Simulation summary

Crystal & System & Functional & Remark & Result \\
\hline
amorphous oxide of Ga and Zn in the atomic ratio 1:1 & O atom (of a hydroxyl; neighbours Zn at 1.94 Å (which has 4 O), Zn at 2.08 Å (4 O), Zn at 2.20 Å (4 O); H at 0.968 Å; 0.97 Å from the defect) at interstitial H (charge +1; as a hydroxyl; nearest metals Zn at 2.3 Å, Zn at 2.4 Å, Zn at 2.4 Å, Zn at 2.6 Å and Ga at 3.6 Å), broadening of 1 eV, energy axis shifted so the ZnO peak matches experiment & r2SCAN with a full core hole & such values missed their lab check; a learned potential made the glass & onset of the O K-edge absorption (where the cross-section reaches 0.25 Mb) 533.37 eV; centroid of the O K-edge absorption (over 528 to 548 eV) 539.16 eV; peak energy of the O K-edge absorption (1st of 2 peaks) 535.9 eV; peak energy of the O K-edge absorption (2nd of 2 peaks) 541.2 eV \\
amorphous oxide of In and Zn in the atomic ratio 1:1 & O atom (of a hydroxyl; neighbours In at 2.07 Å (which has 5 O), In at 2.30 Å (6 O), In at 2.47 Å (6 O); H at 1.010 Å; 1.01 Å from the defect) at interstitial H (charge +1; as a hydroxyl; nearest metals In at 2.6 Å, Zn at 2.6 Å, In at 2.6 Å, In at 2.7 Å and In at 3.2 Å), broadening of 1 eV, energy axis shifted so the ZnO peak matches experiment & r2SCAN with a full core hole & such values missed their lab check; a learned potential made the glass & onset of the O K-edge absorption (where the cross-section reaches 0.25 Mb) 532.41 eV; centroid of the O K-edge absorption (over 528 to 548 eV) 539.64 eV; peak energy of the O K-edge absorption (1st of 3 peaks) 535.5 eV; peak energy of the O K-edge absorption (2nd of 3 peaks) 539.8 eV; peak energy of the O K-edge absorption (3rd of 3 peaks) 541.5 eV \\
amorphous In-Ga-Zn-O (In:Ga:Zn = 3:1:1) & O atom (neighbours Zn at 2.01 Å (which has 4 O), In at 2.12 Å (5 O), In at 2.15 Å (5 O), In at 2.18 Å (5 O)), pristine, quenched model 6, 1 eV broadening, energies calibrated against the measured ZnO peak & r2SCAN with half a core hole & such values missed their lab check; a learned potential made the glass & onset of the O K-edge absorption (where the cross-section reaches 0.25 Mb) 532.02 eV; centroid of the O K-edge absorption (over 528 to 548 eV) 538.57 eV; peak energy of the O K-edge absorption (1st of 2 peaks) 534.2 eV; peak energy of the O K-edge absorption (2nd of 2 peaks) 538.4 eV \\
amorphous In-Ga oxide (In:Ga = 1:5) & O atom (neighbours Ga at 1.81 Å (which has 4 O), Ga at 2.03 Å (6 O), Ga at 2.05 Å (5 O), Ga at 2.19 Å (5 O); 2.34 Å from the defect) at an O vacancy (charge +2; the missing O was bonded to 3 Ga; nearest metals Ga at 2.1 Å, Ga at 2.5 Å, Ga at 2.8 Å, Ga at 3.1 Å and Ga at 3.2 Å), 1 eV broadening, energy scale calibrated to ZnO's measured peak & r2SCAN with a full core hole & such values missed their lab check; a learned potential made the glass & onset of the O K-edge absorption (where the cross-section reaches 0.25 Mb) 532.62 eV; centroid of the O K-edge absorption (over 528 to 548 eV) 538.85 eV; peak energy of the O K-edge absorption (1st of 2 peaks) 534.7 eV; peak energy of the O K-edge absorption (2nd of 2 peaks) 539.7 eV \\
amorphous In-Ga-Zn-O (In:Ga:Zn = 5:1:3) & O atom (neighbours Zn at 1.93 Å (which has 4 O), Zn at 1.97 Å (4 O), Zn at 1.98 Å (4 O), In at 2.40 Å (5 O); 3.06 Å from the defect) at an O vacancy (charge 0; the missing O was bonded to 3 In and 1 Zn; nearest metals Zn at 1.7 Å, In at 2.0 Å, In at 2.2 Å, In at 2.8 Å and Zn at 3.0 Å), broadening of 1 eV, energy axis shifted so the ZnO peak matches experiment & r2SCAN with a full core hole & such values missed their lab check; a learned potential made the glass; it may ionize in a larger cell & onset of the O K-edge absorption (where the cross-section reaches 0.25 Mb) 531.55 eV; centroid of the O K-edge absorption (over 528 to 548 eV) 538.47 eV; peak energy of the O K-edge absorption (1st of 4 peaks) 533.0 eV; peak energy of the O K-edge absorption (2nd of 4 peaks) 536.8 eV; peak energy of the O K-edge absorption (3rd of 4 peaks) 539.3 eV; peak energy of the O K-edge absorption (4th of 4 peaks) 545.8 eV \\
amorphous In-Zn oxide (In:Zn = 1:3) & O atom (neighbours Zn at 1.89 Å (which has 4 O), Zn at 1.93 Å (4 O), Zn at 2.09 Å (4 O), In at 2.11 Å (5 O)), defect-free, quenched sample 6, 1 eV broadening, energy scale calibrated to ZnO's measured peak & r2SCAN with half a core hole & such values missed their lab check; a learned potential made the glass & onset of the O K-edge absorption (where the cross-section reaches 0.25 Mb) 531.76 eV; centroid of the O K-edge absorption (over 528 to 548 eV) 539.19 eV; peak energy of the O K-edge absorption (1st of 4 peaks) 534.5 eV; peak energy of the O K-edge absorption (2nd of 4 peaks) 538.9 eV; peak energy of the O K-edge absorption (3rd of 4 peaks) 543.0 eV; peak energy of the O K-edge absorption (4th of 4 peaks) 545.7 eV \\
amorphous In-Ga-Zn-O (In:Ga:Zn = 2:1:1) & O atom (neighbours Ga at 1.87 Å (which has 4 O), Ga at 1.92 Å (4 O), In at 2.15 Å (6 O)), pristine, quenched model 7, 1 eV broadening, energies calibrated against the measured ZnO peak & r2SCAN with a full core hole & such values missed their lab check; a learned potential made the glass & onset of the O K-edge absorption (where the cross-section reaches 0.25 Mb) 532.17 eV; centroid of the O K-edge absorption (over 528 to 548 eV) 538.32 eV; peak energy of the O K-edge absorption (1st of 2 peaks) 533.8 eV; peak energy of the O K-edge absorption (2nd of 2 peaks) 539.0 eV \\
amorphous In-Ga-Zn-O (In:Ga:Zn = 1:1:2) & O atom (neighbours Zn at 1.95 Å (which has 4 O), Ga at 1.98 Å (5 O), Zn at 2.08 Å (4 O), In at 2.48 Å (6 O)), pristine, quenched model 6, 1 eV broadening, energies calibrated against the measured ZnO peak & r2SCAN with a full core hole & such values missed their lab check; a learned potential made the glass & onset of the O K-edge absorption (where the cross-section reaches 0.25 Mb) 531.94 eV; centroid of the O K-edge absorption (over 528 to 548 eV) 538.33 eV; peak energy of the O K-edge absorption (1st of 2 peaks) 533.8 eV; peak energy of the O K-edge absorption (2nd of 2 peaks) 545.5 eV \\
amorphous In-Ga-Zn oxide (In:Ga:Zn = 2:3:1) & O atom (neighbours Ga at 1.81 Å (which has 4 O), In at 2.11 Å (6 O), In at 2.15 Å (5 O)), defect-free, quenched sample 8, 1 eV broadening, energy scale calibrated to ZnO's measured peak & r2SCAN with a full core hole & such values missed their lab check; a learned potential made the glass & onset of the O K-edge absorption (where the cross-section reaches 0.25 Mb) 532.15 eV; centroid of the O K-edge absorption (over 528 to 548 eV) 538.27 eV; peak energy of the O K-edge absorption (1st of 4 peaks) 533.8 eV; peak energy of the O K-edge absorption (2nd of 4 peaks) 538.3 eV; peak energy of the O K-edge absorption (3rd of 4 peaks) 542.0 eV; peak energy of the O K-edge absorption (4th of 4 peaks) 545.3 eV \\
amorphous Ga-Zn oxide (Ga:Zn = 1:5) & O atom (neighbours Ga at 1.83 Å (which has 4 O), Zn at 1.94 Å (4 O), Zn at 1.98 Å (5 O)), defect-free, quenched sample 5, 1 eV broadening, energy scale calibrated to ZnO's measured peak & r2SCAN with a full core hole & such values missed their lab check; a learned potential made the glass & onset of the O K-edge absorption (where the cross-section reaches 0.25 Mb) 532.15 eV; centroid of the O K-edge absorption (over 528 to 548 eV) 538.55 eV; peak energy of the O K-edge absorption (1st of 3 peaks) 535.7 eV; peak energy of the O K-edge absorption (2nd of 3 peaks) 544.1 eV; peak energy of the O K-edge absorption (3rd of 3 peaks) 546.7 eV \\
amorphous oxide of In and Ga in the atomic ratio 2:1 & O atom (neighbours In at 2.07 Å (which has 5 O), In at 2.07 Å (5 O), In at 2.09 Å (6 O)), pristine, quenched model 6, 1 eV broadening, energies calibrated against the measured ZnO peak & LAK with a full core hole on r2SCAN geometries & such values missed their lab check; a learned potential made the glass & onset of the O K-edge absorption (where the cross-section reaches 0.25 Mb) 531.46 eV; centroid of the O K-edge absorption (over 528 to 548 eV) 538.45 eV; peak energy of the O K-edge absorption (1st of 4 peaks) 533.2 eV; peak energy of the O K-edge absorption (2nd of 4 peaks) 538.4 eV; peak energy of the O K-edge absorption (3rd of 4 peaks) 543.8 eV; peak energy of the O K-edge absorption (4th of 4 peaks) 546.7 eV \\
amorphous In-Ga-Zn-O (In:Ga:Zn = 5:1:6) & O atom (neighbours Ga at 1.83 Å (which has 4 O), Zn at 1.98 Å (5 O), In at 2.14 Å (6 O), Zn at 2.35 Å (5 O)), pristine, quenched model 5, 1 eV broadening, energies calibrated against the measured ZnO peak & r2SCAN with half a core hole & such values missed their lab check; a learned potential made the glass & onset of the O K-edge absorption (where the cross-section reaches 0.25 Mb) 531.99 eV; centroid of the O K-edge absorption (over 528 to 548 eV) 538.83 eV; peak energy of the O K-edge absorption (1st of 2 peaks) 535.5 eV; peak energy of the O K-edge absorption (2nd of 2 peaks) 538.0 eV \\
a-Ga$_2$O$_3$ & O atom (neighbours Ga at 1.82 Å (which has 4 O), Ga at 1.90 Å (6 O), Ga at 1.96 Å (6 O)), pristine, quenched model 8, 1 eV broadening, energies calibrated against the measured ZnO peak & r2SCAN with a full core hole & such values missed their lab check; a learned potential made the glass & onset of the O K-edge absorption (where the cross-section reaches 0.25 Mb) 532.79 eV; centroid of the O K-edge absorption (over 528 to 548 eV) 539.21 eV; peak energy of the O K-edge absorption (1st of 2 peaks) 535.1 eV; peak energy of the O K-edge absorption (2nd of 2 peaks) 539.2 eV \\
amorphous oxide of In and Zn in the atomic ratio 1:2 & O atom (of a hydroxyl; neighbours Zn at 2.03 Å (which has 5 O), Zn at 2.05 Å (4 O), In at 2.26 Å (6 O); H at 0.969 Å; 0.97 Å from the defect) at interstitial H (charge +1; as a hydroxyl; nearest metals Zn at 2.4 Å, Zn at 2.4 Å, Zn at 2.5 Å, Zn at 2.6 Å and In at 2.8 Å), broadening of 1 eV, energy axis shifted so the ZnO peak matches experiment & r2SCAN with half a core hole & such values missed their lab check; a learned potential made the glass & onset of the O K-edge absorption (where the cross-section reaches 0.25 Mb) 533.61 eV; centroid of the O K-edge absorption (over 528 to 548 eV) 539.92 eV; peak energy of the O K-edge absorption (1st of 2 peaks) 536.8 eV; peak energy of the O K-edge absorption (2nd of 2 peaks) 539.1 eV \\
amorphous In-Ga-Zn-O (In:Ga:Zn = 2:2:1) & O atom (of a hydroxyl; neighbours Zn at 2.09 Å (which has 4 O), In at 2.16 Å (6 O), Zn at 2.18 Å (6 O); H at 0.977 Å; 0.98 Å from the defect) at interstitial H (charge +1; as a hydroxyl; nearest metals Zn at 2.4 Å, Zn at 2.6 Å, In at 2.7 Å, In at 2.7 Å and In at 2.8 Å), broadening of 1 eV, energy axis shifted so the ZnO peak matches experiment & LAK with a full core hole on r2SCAN geometries & such values missed their lab check; a learned potential made the glass & onset of the O K-edge absorption (where the cross-section reaches 0.25 Mb) 533.33 eV; centroid of the O K-edge absorption (over 528 to 548 eV) 539.35 eV; peak energy of the O K-edge absorption (1st of 3 peaks) 536.7 eV; peak energy of the O K-edge absorption (2nd of 3 peaks) 539.3 eV; peak energy of the O K-edge absorption (3rd of 3 peaks) 545.4 eV \\
amorphous oxide of In and Ga in the atomic ratio 3:1 & O atom (neighbours Ga at 1.85 Å (which has 5 O), In at 2.11 Å (6 O), In at 2.21 Å (7 O), In at 2.26 Å (5 O)), pristine, quenched model 8, 1 eV broadening, energies calibrated against the measured ZnO peak & r2SCAN with half a core hole & such values missed their lab check; a learned potential made the glass & onset of the O K-edge absorption (where the cross-section reaches 0.25 Mb) 532.29 eV; centroid of the O K-edge absorption (over 528 to 548 eV) 538.80 eV; peak energy of the O K-edge absorption (1st of 3 peaks) 534.1 eV; peak energy of the O K-edge absorption (2nd of 3 peaks) 537.5 eV; peak energy of the O K-edge absorption (3rd of 3 peaks) 540.7 eV \\
amorphous In-Ga-Zn-O (In:Ga:Zn = 2:1:2) & O atom (neighbours Zn at 1.95 Å (which has 4 O), Zn at 2.00 Å (4 O), Zn at 2.03 Å (5 O), In at 2.10 Å (5 O)), pristine, quenched model 5, 1 eV broadening, energies calibrated against the measured ZnO peak & r2SCAN with half a core hole & such values missed their lab check; a learned potential made the glass & onset of the O K-edge absorption (where the cross-section reaches 0.25 Mb) 531.91 eV; centroid of the O K-edge absorption (over 528 to 548 eV) 538.93 eV; peak energy of the O K-edge absorption (1st of 2 peaks) 536.1 eV; peak energy of the O K-edge absorption (2nd of 2 peaks) 541.5 eV \\
amorphous In-Ga-Zn-O (In:Ga:Zn = 10:1:1) & O atom (neighbours In at 2.14 Å (which has 5 O), In at 2.15 Å (5 O), In at 2.26 Å (6 O), In at 2.40 Å (5 O); 2.37 Å from the defect) at an O vacancy (charge +2; the missing O was bonded to 4 In; nearest metals In at 2.1 Å, In at 2.2 Å, In at 2.5 Å, In at 2.6 Å and Zn at 3.4 Å), broadening of 1 eV, energy axis shifted so the ZnO peak matches experiment & r2SCAN with half a core hole & such values missed their lab check; a learned potential made the glass & onset of the O K-edge absorption (where the cross-section reaches 0.25 Mb) 530.82 eV; centroid of the O K-edge absorption (over 528 to 548 eV) 538.21 eV; peak energy of the O K-edge absorption (1st of 3 peaks) 533.6 eV; peak energy of the O K-edge absorption (2nd of 3 peaks) 538.6 eV; peak energy of the O K-edge absorption (3rd of 3 peaks) 543.4 eV \\
amorphous In-Ga-Zn-O (In:Ga:Zn = 3:2:1) & O atom (neighbours Ga at 1.88 Å (which has 4 O), Ga at 2.02 Å (5 O), In at 2.28 Å (6 O), In at 2.49 Å (6 O)), pristine, quenched model 3, 1 eV broadening, energies calibrated against the measured ZnO peak & r2SCAN with half a core hole & such values missed their lab check; a learned potential made the glass & onset of the O K-edge absorption (where the cross-section reaches 0.25 Mb) 532.11 eV; centroid of the O K-edge absorption (over 528 to 548 eV) 538.34 eV; peak energy of the O K-edge absorption (1st of 4 peaks) 534.2 eV; peak energy of the O K-edge absorption (2nd of 4 peaks) 535.9 eV; peak energy of the O K-edge absorption (3rd of 4 peaks) 538.2 eV; peak energy of the O K-edge absorption (4th of 4 peaks) 540.3 eV \\
amorphous oxide of In and Zn in the atomic ratio 2:1 & O atom (neighbours In at 2.07 Å (which has 5 O), In at 2.12 Å (5 O), In at 2.16 Å (5 O)), pristine, quenched model 7, 1 eV broadening, energies calibrated against the measured ZnO peak & LAK with a full core hole on r2SCAN geometries & such values missed their lab check; a learned potential made the glass & onset of the O K-edge absorption (where the cross-section reaches 0.25 Mb) 531.35 eV; centroid of the O K-edge absorption (over 528 to 548 eV) 538.01 eV; peak energy of the O K-edge absorption (1st of 5 peaks) 533.2 eV; peak energy of the O K-edge absorption (2nd of 5 peaks) 535.4 eV; peak energy of the O K-edge absorption (3rd of 5 peaks) 537.5 eV; peak energy of the O K-edge absorption (4th of 5 peaks) 540.2 eV \\
amorphous In-Ga-Zn-O (In:Ga:Zn = 1:4:1) & O atom (neighbours Ga at 1.84 Å (which has 4 O), Zn at 2.03 Å (4 O), In at 2.07 Å (5 O)), pristine, quenched model 6, 1 eV broadening, energies calibrated against the measured ZnO peak & LAK with a full core hole on r2SCAN geometries & such values missed their lab check; a learned potential made the glass & onset of the O K-edge absorption (where the cross-section reaches 0.25 Mb) 531.68 eV; centroid of the O K-edge absorption (over 528 to 548 eV) 538.38 eV; peak energy of the O K-edge absorption (1st of 3 peaks) 533.0 eV; peak energy of the O K-edge absorption (2nd of 3 peaks) 536.8 eV; peak energy of the O K-edge absorption (3rd of 3 peaks) 538.7 eV \\
amorphous oxide of In and Ga in the atomic ratio 1:1 & O atom (neighbours Ga at 1.83 Å (which has 4 O), Ga at 1.90 Å (4 O), In at 2.13 Å (6 O)), pristine, quenched model 6, 1 eV broadening, energies calibrated against the measured ZnO peak & LAK with a full core hole on r2SCAN geometries & such values missed their lab check; a learned potential made the glass & onset of the O K-edge absorption (where the cross-section reaches 0.25 Mb) 532.12 eV; centroid of the O K-edge absorption (over 528 to 548 eV) 538.70 eV; peak energy of the O K-edge absorption (1st of 3 peaks) 536.2 eV; peak energy of the O K-edge absorption (2nd of 3 peaks) 538.6 eV; peak energy of the O K-edge absorption (3rd of 3 peaks) 543.4 eV \\
amorphous oxide of Ga and Zn in the atomic ratio 2:1 & O atom (neighbours Ga at 1.86 Å (which has 4 O), Ga at 1.87 Å (4 O), Ga at 1.88 Å (4 O)), pristine, quenched model 8, 1 eV broadening, energies calibrated against the measured ZnO peak & r2SCAN with half a core hole & such values missed their lab check; a learned potential made the glass & onset of the O K-edge absorption (where the cross-section reaches 0.25 Mb) 533.59 eV; centroid of the O K-edge absorption (over 528 to 548 eV) 539.45 eV; peak energy of the O K-edge absorption (the only peak) 538.2 eV \\
amorphous In-Ga-Zn oxide (In:Ga:Zn = 1:3:2) & O atom (of a hydroxyl; neighbours Zn at 2.07 Å (which has 4 O), In at 2.12 Å (5 O); H at 0.974 Å; 0.97 Å from the defect) at interstitial H (charge +1; as a hydroxyl; nearest metals Zn at 2.4 Å, Zn at 2.5 Å, In at 2.6 Å, Ga at 2.6 Å and In at 2.7 Å), 1 eV broadening, energy scale calibrated to ZnO's measured peak & r2SCAN with a full core hole & such values missed their lab check; a learned potential made the glass & onset of the O K-edge absorption (where the cross-section reaches 0.25 Mb) 533.40 eV; centroid of the O K-edge absorption (over 528 to 548 eV) 538.88 eV; peak energy of the O K-edge absorption (1st of 2 peaks) 536.6 eV; peak energy of the O K-edge absorption (2nd of 2 peaks) 538.8 eV \\
amorphous oxide of In and Ga in the atomic ratio 1:2 & random O atom, pristine structure & LAK with a full core hole on r2SCAN geometries & such values missed their lab check; a learned potential made the glass & onset of the O K-edge absorption (where the cross-section reaches 0.25 Mb, with 1 eV broadening, calibrated to ZnO's measured peak, mean over 64 sites) 532.31 eV; onset of the O K-edge absorption (where the cross-section reaches 0.25 Mb, with 1 eV broadening, calibrated to ZnO's measured peak, lowest of 64 sites) 531.14 eV; onset of the O K-edge absorption (where the cross-section reaches 0.25 Mb, with 1 eV broadening, calibrated to ZnO's measured peak, highest of 64 sites) 533.37 eV; scatter (1σ) of the onset of the O K-edge absorption (over 64 sites) 0.46 eV; onset of the O K-edge absorption (where the cross-section reaches 0.25 Mb, with 1 eV broadening, calibrated to ZnO's measured peak, mean over the 12 sites where it's bonded to 3 Ga) 532.90 eV; onset of the O K-edge absorption (where the cross-section reaches 0.25 Mb, with 1 eV broadening, calibrated to ZnO's measured peak, mean over the 16 sites where it's bonded to 2 In and 1 Ga) 531.88 eV \\
amorphous oxide of Ga and Zn in the atomic ratio 5:1 & O atom (neighbours Ga at 1.86 Å (which has 4 O), Ga at 1.90 Å (5 O), Ga at 2.13 Å (5 O), Zn at 2.15 Å (3 O); 3.45 Å from the defect) at an O vacancy (charge 0; the missing O was bonded to 2 Ga and 1 Zn; nearest metals Zn at 1.6 Å, Ga at 1.7 Å, Ga at 1.7 Å, Ga at 3.2 Å and Ga at 3.7 Å), broadening of 1 eV, energy axis shifted so the ZnO peak matches experiment & LAK with a full core hole on r2SCAN geometries & such values missed their lab check; a learned potential made the glass & onset of the O K-edge absorption (where the cross-section reaches 0.25 Mb) 532.43 eV; centroid of the O K-edge absorption (over 528 to 548 eV) 539.17 eV; peak energy of the O K-edge absorption (1st of 2 peaks) 535.0 eV; peak energy of the O K-edge absorption (2nd of 2 peaks) 541.4 eV \\
InGaZnO$_4$ (amorphous, low density, 4.75 g/cm³) & O atom (neighbours In at 2.05 Å (which has 4 O), In at 2.08 Å (5 O), In at 2.12 Å (6 O)), pristine, quenched model 8, 1 eV broadening, energies calibrated against the measured ZnO peak & r2SCAN with a full core hole & such values missed their lab check; a learned potential made the glass & onset of the O K-edge absorption (where the cross-section reaches 0.25 Mb) 531.15 eV; centroid of the O K-edge absorption (over 528 to 548 eV) 538.22 eV; peak energy of the O K-edge absorption (1st of 4 peaks) 533.6 eV; peak energy of the O K-edge absorption (2nd of 4 peaks) 536.0 eV; peak energy of the O K-edge absorption (3rd of 4 peaks) 540.6 eV; peak energy of the O K-edge absorption (4th of 4 peaks) 542.6 eV \\
amorphous In-Zn oxide (In:Zn = 5:1) & O atom (neighbours Zn at 1.94 Å (which has 4 O), In at 2.02 Å (6 O), In at 2.08 Å (6 O)), defect-free, quenched sample 3, 1 eV broadening, energy scale calibrated to ZnO's measured peak & LAK with a full core hole on r2SCAN geometries & such values missed their lab check; a learned potential made the glass & onset of the O K-edge absorption (where the cross-section reaches 0.25 Mb) 531.53 eV; centroid of the O K-edge absorption (over 528 to 548 eV) 538.56 eV; peak energy of the O K-edge absorption (1st of 4 peaks) 533.1 eV; peak energy of the O K-edge absorption (2nd of 4 peaks) 535.4 eV; peak energy of the O K-edge absorption (3rd of 4 peaks) 538.1 eV; peak energy of the O K-edge absorption (4th of 4 peaks) 544.6 eV \\
amorphous In-Ga-Zn-O (In:Ga:Zn = 2:1:3) & O atom (neighbours Zn at 1.91 Å (which has 4 O), Ga at 1.91 Å (4 O), Zn at 1.96 Å (4 O), In at 2.26 Å (6 O); 2.78 Å from the defect) at an O vacancy (charge 0; the missing O was bonded to 2 In and 1 Zn; nearest metals In at 2.0 Å, Zn at 2.3 Å, In at 2.6 Å, Zn at 2.6 Å and In at 3.0 Å), broadening of 1 eV, energy axis shifted so the ZnO peak matches experiment & LAK with a full core hole on r2SCAN geometries & such values missed their lab check; a learned potential made the glass; it may ionize in a larger cell & onset of the O K-edge absorption (where the cross-section reaches 0.25 Mb) 532.25 eV; centroid of the O K-edge absorption (over 528 to 548 eV) 538.82 eV; peak energy of the O K-edge absorption (1st of 3 peaks) 534.6 eV; peak energy of the O K-edge absorption (2nd of 3 peaks) 537.4 eV; peak energy of the O K-edge absorption (3rd of 3 peaks) 545.5 eV \\
amorphous oxide of In and Zn in the atomic ratio 1:5 & O atom (neighbours Zn at 1.94 Å (which has 4 O), Zn at 1.94 Å (4 O), In at 2.06 Å (5 O)), pristine, quenched model 6, 1 eV broadening, energies calibrated against the measured ZnO peak & r2SCAN with a full core hole & such values missed their lab check; a learned potential made the glass & onset of the O K-edge absorption (where the cross-section reaches 0.25 Mb) 531.72 eV; centroid of the O K-edge absorption (over 528 to 548 eV) 538.20 eV; peak energy of the O K-edge absorption (the only peak) 536.0 eV \\
amorphous In-Ga-Zn-O (In:Ga:Zn = 1:3:6) & O atom (neighbours Zn at 1.85 Å (which has 3 O), Zn at 2.03 Å (4 O), Zn at 2.07 Å (4 O), In at 2.18 Å (5 O)), pristine, quenched model 8, 1 eV broadening, energies calibrated against the measured ZnO peak & r2SCAN with half a core hole & such values missed their lab check; a learned potential made the glass & onset of the O K-edge absorption (where the cross-section reaches 0.25 Mb) 531.65 eV; centroid of the O K-edge absorption (over 528 to 548 eV) 538.89 eV; peak energy of the O K-edge absorption (1st of 4 peaks) 533.5 eV; peak energy of the O K-edge absorption (2nd of 4 peaks) 537.0 eV; peak energy of the O K-edge absorption (3rd of 4 peaks) 538.9 eV; peak energy of the O K-edge absorption (4th of 4 peaks) 545.2 eV \\
amorphous In2O3 & O atom (neighbours In at 2.04 Å (which has 4 O), In at 2.07 Å (5 O), In at 2.13 Å (5 O); 2.83 Å from the defect) at an O vacancy (charge +2; the missing O was bonded to 3 In; nearest metals In at 2.3 Å, In at 2.4 Å, In at 3.3 Å, In at 3.4 Å and In at 4.0 Å), 1 eV broadening, energy scale calibrated to ZnO's measured peak & r2SCAN with half a core hole & such values missed their lab check; a learned potential made the glass; includes a lasting rearrangement of the glass & onset of the O K-edge absorption (where the cross-section reaches 0.25 Mb) 531.49 eV; centroid of the O K-edge absorption (over 528 to 548 eV) 538.45 eV; peak energy of the O K-edge absorption (1st of 4 peaks) 533.7 eV; peak energy of the O K-edge absorption (2nd of 4 peaks) 537.3 eV; peak energy of the O K-edge absorption (3rd of 4 peaks) 542.3 eV; peak energy of the O K-edge absorption (4th of 4 peaks) 547.2 eV \\